First-principles data

Ta3TiC2Sn2 [P3m1, no. 156], neutral interstitial N atom (N_i), 32-atom host supercell / LDA / mean density of states in a window of roughly ±0.4 eV centred on E_F 0.473 states/eV per atom
YTiCu2Pd4 [Pmm2, no. 25] / SevenNet-l3i5 (machine-learned potential) (remark: doubtful: it relaxed to a cell whose proportions differ from the given one's by over 8%) / isotropic aggregate V_S 1.514 km/s / elastic Debye temperature θ_D 203.0 K
Ni2Si3 [P63/mmc, no. 194], neutral Si vacancy (VSi) (6-fold site), 40-atom host supercell / HSE12s / mean density of states in a window of roughly ±0.4 eV centred on E_F 0.267 states/eV per atom
wurtz-stannite AgCd2GaS4, Pb-on-Ga substitution (PbGa), 1 in every 4 substituted / HSE06 / a-axis lattice constant 8.263 Å / cell length b 7.048 Å / cell length c 6.701 Å / average distance from the dopant site to its 4 nearest neighbors 2.645 Å / ΔV_atom/V_atom 3.030 %
CsNdS2 [R-3m, no. 166] / r2SCAN+SOC / net magnetization 0.75 μB/atom
Ga7P3As4 [Imm2, no. 44], Ge-on-Ga substitution (GeGa) (site 4 of 7), 1 in every 14 substituted / PET-OMat-S (machine-learned potential) / energy of substitution 1.18 eV
Mg2Y6C [C2/m, no. 12] / PBEsol / mean density of states in a window of roughly ±0.2 eV centred on E_F 1.041 states/eV per atom
Hf5In3, (110) slab, around 11 Å thick, {100} surface in the parent cubic setting / v2-sregTM / electron work function 4.06 eV
Mn2B [I4/mcm], S substituting for B, 1 in 8 / LDA / mean density of states in a window of roughly ±0.4 eV centred on E_F 1.088 states/eV per atom
Sc4Sb2PS [P2/m, no. 10], neutral Sc on the Sb site (ScSb) (site 1 of 2), 32-atom host supercell / HSE06 / mean density of states in a window of roughly ±0.4 eV centred on E_F 0.415 states/eV per atom
Rb2YScS4 [P-3m1] / r2SCAN / hole effective mass (harmonic mean over directions) 0.680 m₀
Co3Si7 [Im-3m, no. 229], Ga-on-Si substitution (GaSi) (4-fold site), 1 in every 28 substituted / PBEsol / calculated highest occupied to lowest unoccupied eigenvalue gap 0.000 eV
Mg5AgSn4 [P4/mmm, no. 123], neutral Mg on the Sn site (MgSn) (site 1 of 2), 40-atom host supercell / r2SCAN / mean density of states in a window of roughly ±0.4 eV centred on E_F 0.383 states/eV per atom
CaZn3Ge2 [C2/m], (110) surface, 7.8 Å film / r2SCAN / electron work function 3.22 eV
NbRu3Ge2 (101) [P4/mmm, no. 123], d_slab = 11.4 Å / r2SCAN / surface energy 2.01 J/m2
Ca2MgHf9N3 [P-3m1, no. 164] / r2SCAN / mean atomic volume 18.7 A^3/atom
PbCd2ZnSe4 (010) [Cm, no. 8], d_slab = 6.4 Å / HSE06 / average nearest-neighbor distance 2.533 Å / film thickness (nucleus to nucleus) 4.990 Å / shortest interatomic distance 2.368 Å
LaNiCu2 [P-1, no. 2] / r2SCAN+rVV10 / mean density of states in a window of roughly ±0.2 eV centred on E_F 0.529 states/eV per atom
W5Mo7 [C2/m, no. 12] / r2SCAN+rVV10 (remark: doubtful) / mean density of states in a window of roughly ±0.4 eV centred on E_F 0.500 states/eV per atom
NiWO4 [P2/c], Sb substituting for W, 25% Sb / N12 (remark: not the ground state) / total magnetization of the cell 7.001 μB / largest local spin magnetic moment μ_spin 1.488 μB
YPd6Sb4 [P-6m2], Bi substituting for Sb (6-fold site), 1 in 12 / HSE06 / energy of substitution 0.63 eV
gallium selenide (GaSe), atomically thin sheet / r2SCAN / a-axis lattice constant 3.780 Å / thickness d from the bottommost to the topmost atom 4.734 Å
Hf4NbC4 [I4/m, no. 87] / r2SCAN+D3(BJ)-ATM / mean density of states in a window of roughly ±0.4 eV centred on E_F 0.377 states/eV per atom
Pt8In2P [P4/mmm, no. 123], neutral native In interstitial (In_i), 33-atom cell, chemical potentials of the pure elements / mBEEF (remark: doubtful: it includes the strain energy of another functional's geometry) / formation energy E_f 2.44 eV
BeCdHg2Te4 [I-4, no. 82] / HSE06 / calculated energy gap 1.19 eV
CaAl2Si2 [P63/mmc, no. 194], Pb-on-Si substitution (PbSi), 1 in every 12 substituted / PBEsol / mean density of states in a window of roughly ±0.4 eV centred on E_F 0.224 states/eV per atom
NiAs-type SnCu [P63/mmc] / HSE12s / mean density of states in a window of roughly ±0.4 eV centred on E_F 0.267 states/eV per atom
Na2LiScCl6 [R3, no. 146] / HSE06+SOC / calculated largest gap near E_F 5.660 eV / calculated highest occupied to lowest unoccupied eigenvalue gap 5.660 eV
AgGaP2Se6 [C2, no. 5] / HSE06+D3 / mean nearest-neighbour (NN) separation for selenium 2.191 Å
Ti2InS [R-3m, no. 166] / PBEsol / mean density of states in a window of roughly ±0.4 eV centred on E_F 0.797 states/eV per atom
La6AuAg2 (10-10) [P-3m1, no. 164], d_slab = 9.4 Å / PET-OMAD-S (machine-learned potential) / surface energy 0.75 J/m2
CaPd4Al6 [P-6m2, no. 187], neutral Pd on the Al site (PdAl) (12-fold site), 33-atom host supercell / r2SCAN / mean density of states in a window of roughly ±0.4 eV centred on E_F 0.359 states/eV per atom